[r²SCAN] Ir (fcc) sigma-9 (114)[1-10] symmetric tilt boundary containing O, substituting on the most open Ir site, one solute atom per 1.25 nm² (remark: this method missed its lab check; the solute relaxes over 1 Å off that site): energy of the segregated solute minus that of the solute on a substitutional site in bulk Ir = -0.53 eV